DFT results

crystal; space group; system; method; remark; result; experiment
SrAuSi₂; Cmcm; fixed SrPdSi₂ cell; r2SCAN+SOC; -; density of states within about 0.2 eV of the Fermi energy 0.319 states/eV per atom; -
PuRh₃; Pm3̄m; +2.4% isotropic strain within the (111) plane; DFT-PBEsol; -; "density of states within about 0.2 eV of the Fermi energy 4.252 states/eV per atom; mean magnitude of the group velocity on the Fermi surface 0.965 10⁵ m/s; strain energy per atom 15.54 meV per atom; average in-plane stress (tensile positive) 6.499 GPa"; -
Co5Ga4Al; P4/mmm; +0.75% uniaxial strain along [110]; r2SCAN+rVV10; doubtful: the average over energy may be far from the value at the Fermi level itself, and can even change the other way; density of states within about 0.2 eV of the Fermi energy 0.548 states/eV per atom; -
D022 VPt3; I4/mmm; +1.5% biaxial strain in the (100) plane; WC; -; "density of states within about 0.2 eV of the Fermi energy 0.927 states/eV per atom; mean magnitude of the group velocity on the Fermi surface 3.174 10⁵ m/s; spin polarisation near the Fermi level 30.02 %; maximum site-projected spin moment 0.657 μ_B"; unstrained VPt3 (phase not stated): ordered moment 1 μB (for V, 1.7 K, atomically ordered)
Al₆Te₂S; C2/m; fixed Sc₆Te₂S cell; DFT-PBEsol; -; density of states within about 0.2 eV of the Fermi energy 0.383 states/eV per atom; -
1T-ZrTe₂; -; -1.6% axial strain in the [11̄00] direction; MN15-L; -; "density of states within about 0.2 eV of the Fermi energy 0.265 states/eV per atom; mean magnitude of the group velocity on the Fermi surface 4.458 10⁵ m/s"; -
HfCo₇; P6̄m2; -; DFT-r2SCAN; -; "density of states within about 0.2 eV of the Fermi energy 0.994 states/eV per atom; spin polarisation near the Fermi level -71.64 %; elastic tensor component C11 160.9 GPa; elastic tensor component C12 284.2 GPa; elastic tensor component C13 140.0 GPa; elastic tensor component C33 274.1 GPa"; -
Pb3Se4; C2/m; -; DFT-HSE06; -; density of states within about 0.2 eV of the Fermi energy 0.397 states/eV per atom; -
Y₂InC; P6₃/mmc; -; HISS; -; density of states within about 0.2 eV of the Fermi energy 0.364 states/eV per atom; -
IrPt4Al5; P4/mmm; on the lattice of IrCo4Al5; DFT (LDA); -; density of states within about 0.2 eV of the Fermi energy 0.318 states/eV per atom; -
HfTa; Pm3̄m; -; DFT-r2SCAN; -; "density of states within about 0.2 eV of the Fermi energy 1.819 states/eV per atom; mean magnitude of the group velocity on the Fermi surface 4.304 10⁵ m/s"; -
SnPbAs₂; R3m; under +3.6% shear between [112̄0] and [11̄00]; TPSS; -; "density of states within about 0.2 eV of the Fermi energy 0.465 states/eV per atom; mean magnitude of the group velocity on the Fermi surface 7.569 10⁵ m/s"; -
ZrMoWN₃; Imm2; -; DFT-PBEsol; -; density of states within about 0.2 eV of the Fermi energy 0.493 states/eV per atom; -
Ca₂MgCo₂; Immm; fixed Ca₂MgRh₂ cell; BEEF-vdW; -; "density of states within about 0.2 eV of the Fermi energy 0.999 states/eV per atom; spin polarisation near the Fermi level -55.21 %; maximum site-projected spin moment 1.161 μ_B"; -
RuNi₂Pt₂Pd; P4/mmm; -1% isotropic strain within the (001) plane; WC; -; "density of states within about 0.2 eV of the Fermi energy 1.516 states/eV per atom; spin polarisation near the Fermi level -35.57 %; maximum site-projected spin moment 0.541 μ_B"; -
CdHg2ZnO4; Cmmm; -; SCAN; -; density of states within about 0.2 eV of the Fermi energy 0.148 states/eV per atom; -
La3ZnO; Pm-3m; -; AM05+U; -; density of states within about 0.2 eV of the Fermi energy 0.744 states/eV per atom; -
UPt2Sn; P63/mmc; +0.8% biaxial strain in the (0001) plane; WC; -; "density of states within about 0.2 eV of the Fermi energy 1.600 states/eV per atom; spin polarisation near the Fermi level 44.50 %; maximum site-projected spin moment 1.224 μ_B"; -
Sr2Ga2Bi; Cmmm; +3% biaxial strain in the (001) plane; WC; -; density of states within about 0.2 eV of the Fermi energy 0.619 states/eV per atom; -
ScNiBi₂; P4/nmm; fixed GdNiBi₂ cell; PBEsol+SOC; -; density of states within about 0.2 eV of the Fermi energy 0.654 states/eV per atom; -
2H-NbS₂; P6₃/mmc; +0.75% isotropic strain within the (0001) plane; N12; -; density of states within about 0.2 eV of the Fermi energy 0.957 states/eV per atom; -
TiCl₃; -; 2D form, uniaxially strained by +4% along a shortest lattice vector; DFT-PBEsol; -; "density of states within about 0.2 eV of the Fermi energy 0.663 states/eV per atom; spin polarisation near the Fermi level 99.17 %; maximum site-projected spin moment 0.823 μ_B; strain energy per atom 2.577 meV per atom; uniaxial stress as force per unit width (positive for tension) 1.029 N/m"; -
Ni₅Cu; P6̄m2; -1.5% isotropic strain within the (0001) plane; DFT-PBEsol; -; "density of states within about 0.2 eV of the Fermi energy 1.605 states/eV per atom; spin polarisation near the Fermi level -76.26 %; maximum site-projected spin moment 0.612 μ_B; E_MCA (positive: easy axis, negative: easy plane) -0.055 meV per atom; magneto-crystalline anisotropy energy (MAE) per volume (positive values favour an easy axis) -0.860 MJ/m³; μ_orb of the most magnetic element 0.041 μ_B"; -
TaGe; Fm3̄m; -; DFT-r2SCAN; -; "density of states within about 0.2 eV of the Fermi energy 0.581 states/eV per atom; mean magnitude of the group velocity on the Fermi surface 6.214 10⁵ m/s; Hill shear modulus 73.64 GPa; polycrystalline Young's modulus (Hill) 192.1 GPa; elastic tensor component C11 391.9 GPa; elastic tensor component C12 49.43 GPa"; -